Calculated properties

At the DFT-r2SCAN level, YMg11Cu in C2/m shows a unscreened plasma energy of free electrons of 4.45 eV, a least unscreened plasma energy over polarisations of 4.04 eV, a lowest plasmon of 11.11 eV, a plasmonic quality −ε1/ε2 at 633 nm of 0.84, a sunlight absorbed by an opaque piece of 24 % and a daylight through a 10 nm film of 18 %.